Simulation summary

DFT (r2SCAN) gives the ordered In0.8Ga0.2As0.8Sb0.2(100) surface (Imm2, No. 44) (8.6 Å thick layer) a calculated bandgap of 0.89 eV.

DFT (r2SCAN) gives Cd substituting for In in Pd2ZnIn (P4/mmm) (1 in 8) a ΔE_sub of 0.02 eV.

DFT-PBEsol gives the FeAs4(001) surface (C2/m, No. 12) (18.6 Å thick layer) a N(E) within ~0.2 eV of EF of 0.343 states/eV per atom.

hybrid DFT (HSE06) predicts that the (10-10) surface of Sn2NiF6 (P-3) (10.1 Å film) has a net spin moment of 0.22 μ_B/atom.

DFT-PBEsol gives a neutral V_Cr center in Cr4ZnCuS8 (I-4m2, No. 119) (relative to the pure elements, supercell of 28 atoms) a defect formation energy of 3.39 eV.

DFT-PBEsol predicts that Rh2CoFeAs4 (Cc, No. 9) has an atomic volume of 14.1 Å^3/atom.

r2SCAN+D4+SOC gives the ordered Mg0.25Cd0.75S0.25Te0.75(11-20) surface (P3m1, No. 156) (4.5 Å thick layer) (remark: doubtful: it includes the strain energy of another functional's geometry) a surface energy of 0.29 J m⁻².

SevenNet-0 (machine-learned potential) gives Mn2YGe2 (Fmmm, No. 69) an atomic volume of 16.9 Å^3/atom.

hybrid DFT (HSE06) predicts that the Ni2PtCo(100) surface (I-4m2, No. 119) (5.4 Å thick layer) (remark: doubtful: the run may have ended in a false, metastable or unconverged electronic or spin state) has a N(E) within ~0.2 eV of EF of 0.305 states/eV per atom, a degree of spin polarisation around EF of -20.84 % and a maximum spin magnetic moment on a single atom of 2.396 μB.

DFT (LDA) predicts that a neutral Cd_i center in ordered Cd0.125Hg0.125Zn0.75Te (Cm, No. 8) (relative to the pure elements, supercell of 32 atoms) (remark: doubtful: it includes the strain energy of another functional's geometry) has a defect formation energy of 0.52 eV.

hybrid DFT (HSE06) predicts that a neutral V_S center (site 1 of 2) in ordered PbS0.75Se0.25 (Pmm2, No. 25) (32-atom supercell) has a calculated energy gap between occupied and unoccupied states of 0.000 eV.

hybrid DFT (HSE06) predicts that the AuZr8(100) surface (I4/mmm, No. 139) (19.1 Å thick layer) (remark: doubtful: it includes the strain energy of another functional's geometry) has a surface energy of 1.80 J m⁻².

DFT-PBEsol predicts that the BiPt2Y2(100) surface (P4/mbm, No. 127) (15.8 Å thick layer) (remark: doubtful) has a N(E) within ~0.2 eV of EF of 0.445 states/eV per atom.

r2SCAN+rVV10 gives an Ir_Ca center in V2CaO5 (P21/m, No. 11) (substitution level 1/4) a ΔE_sub of 8.74 eV.

PET-OMat-S (machine-learned potential) gives a Pb_Ga center (11-fold site) in Ga4Mg7 (P-6m2, No. 187) (substitution level 1/12) a ΔE_sub of 0.42 eV.

hybrid DFT (HSE06) predicts that a Hf_Ti center (site 2 of 3) in Ni6Ti5Mg (C2/m, No. 12) (substitution level 1/10) has a ΔE_sub of 0.01 eV.